Formula  Space group  Functional  Incompressibility [GPa]
orthorhombic MnPtZn  Imm2, No. 44  r2SCAN  152